Q: What does DD-r²SCAN give for the Mg–H complex (Mg(Si)–H(i)) in alpha-quartz SiO2 (net spin 0 μB at charge +1 and 1 μB at charge 0, in a metastable form at charge 0) (remark: it has rearranged away from the named sites)?
A: The transition level above valence band (+1/0) is 3.06 eV and the transition level below conduction band (+1/0) is 7.52 eV.

Task: estimate the RPBE//rev-vdW-DF2 result for the reaction MoOF2* → MoOF* + F* on Mo(110).
Answer: activation barrier from the adsorbed reactant 0.53 eV

Q: What does HSE06 hybrid DFT give for the W interstitial (W(i)) in ordered In0.75Al0.25As (space group P-43m) (an ordered alloy, with the pure elements as reservoirs) (remark: a lower state may be missing; a hybrid suits this metal reservoir poorly; not checked against measurements)?
A: The formation energy with Fermi level in mid gap is 4.78 eV, the most stable charge with Fermi level in mid gap is 2 e, the formation energy with Fermi level at valence band top (charge +3) is 3.31 eV, the formation energy with Fermi level at valence band top (charge +2) is 3.75 eV and the formation energy with Fermi level at valence band top (charge +1) is 4.46 eV.

Q: What does binary-encounter-Bethe (BEB) theory on Hartree-Fock orbitals with an ωB97M-V threshold give for gaseous InI3 (name: indium triiodide) (remark: not checked against measurements)?
A: The peak total electron-impact ionization cross section is 18.6 Å² and the electron energy at the peak of the ionization cross section is 57 eV.